{"formula": "MnCo3", "sg": "R-3m, #166", "case": "-1.5% equibiaxial strain in (0001)", "xc": "SevenNet-0 (machine-learned potential)", "E_strained − E_unstrained [meV/atom]": 6.803, "average in-plane stress (tensile positive) [GPa]": -7.686}
{"formula": "MgZn5O6", "sg": "Cm, #8", "case": "-2.25% equibiaxial strain in (001)", "xc": "rigid-ion Morse (force field)", "E_strained − E_unstrained [meV/atom]": 6.425, "average in-plane stress (tensile positive) [GPa]": -3.974}
{"formula": "Al4P3As", "sg": "Pm, #6", "case": "+1.5% equibiaxial strain in (100)", "xc": "PET-OMAD-S+D3(BJ) (machine-learned potential)", "E_strained − E_unstrained [meV/atom]": 4.350, "average in-plane stress (tensile positive) [GPa]": 2.248}
{"formula": "TaNbC2", "sg": "P-6m2, #187", "case": "-0.8% equibiaxial strain in (0001)", "xc": "SevenNet-l3i5 (machine-learned potential)", "E_strained − E_unstrained [meV/atom]": 2.738, "average in-plane stress (tensile positive) [GPa]": -4.211}
{"formula": "Bi3SbTe6", "sg": "R3m, #160", "case": "-2.4% equibiaxial strain in (0001), other strain components zero", "xc": "GFN1-xTB (tight binding)", "E_strained − E_unstrained [meV/atom]": 11.08, "average in-plane stress (tensile positive) [GPa]": -2.549}
{"formula": "Sn3S2Se", "sg": "C2/m, #12", "case": "uniaxial strain ε = -1% along [001]", "xc": "rev-vdW-DF2", "E_strained − E_unstrained [meV/atom]": 0.502, "uniaxial tensile stress (negative in compression) [GPa]": -0.609}
{"formula": "CoNbS4", "case": "sheet, +0.5% uniaxial strain along a shortest lattice vector", "xc": "MACE-MPA-0+D3(BJ) (machine-learned potential)", "E_strained − E_unstrained [meV/atom]": 0.264, "uniaxial stress as force per unit width (positive for tension) [N/m]": 0.564}
{"formula": "LiBiV2O7", "sg": "C2", "case": "+1.6% uniaxial strain along [001], other dimensions held", "xc": "MACE-MPA-0 (machine-learned potential)", "E_strained − E_unstrained [meV/atom]": 0.972, "uniaxial tensile stress (negative in compression) [GPa]": 1.291}
{"formula": "CrCdSTe", "sg": "P3m1, #156", "case": "uniaxial strain ε = +0.5% along [1-100]", "xc": "PET-OMat-S (machine-learned potential)", "E_strained − E_unstrained [meV/atom]": 0.056, "uniaxial tensile stress (negative in compression) [GPa]": 0.200}
{"formula": "Ni4AgAuSn2", "sg": "P4/mmm", "case": "+1.5% biaxial strain in the (001) plane", "xc": "MACE-MPA-0 (machine-learned potential)", "E_strained − E_unstrained [meV/atom]": 1.018, "average in-plane stress (tensile positive) [GPa]": 0.786}
{"formula": "SnF2", "sg": "P41212, #92", "case": "under uniaxial strain of +1.6% in the [100] direction, other dimensions fixed", "xc": "DFT-LDA", "remark": "doubtful: it includes the strain energy of another functional's geometry", "E_strained − E_unstrained [meV/atom]": 5.323}
{"formula": "SnSiGe2", "sg": "P-4m2, #115", "case": "+1% equibiaxial strain in (001)", "xc": "GGA-PBE", "E_strained − E_unstrained [meV/atom]": 1.616, "average in-plane stress (tensile positive) [GPa]": 1.037}
{"formula": "GaAl2As3", "sg": "P3m1, #156", "case": "-2.4% equibiaxial strain in (0001)", "xc": "GGA-PBE", "E_strained − E_unstrained [meV/atom]": 13.46, "average in-plane stress (tensile positive) [GPa]": -3.939}
{"formula": "SnGe", "sg": "Imm2", "case": "+2% biaxial strain in the (010) plane, other dimensions held", "xc": "r²SCAN", "E_strained − E_unstrained [meV/atom]": 8.499, "average in-plane stress (tensile positive) [GPa]": 2.249}
{"formula": "CuGaPCl", "sg": "R3m, #160", "case": "under uniaxial strain of +4.5% in the [0001] direction, other dimensions fixed", "xc": "GGA-PBE", "E_strained − E_unstrained [meV/atom]": 11.30, "uniaxial tensile stress (negative in compression) [GPa]": 3.862}
{"formula": "CdHgSTe", "sg": "P3m1", "case": "-2% biaxial strain in the (0001) plane", "xc": "PET-OMat-S (machine-learned potential)", "E_strained − E_unstrained [meV/atom]": 5.687, "average in-plane stress (tensile positive) [GPa]": -1.473}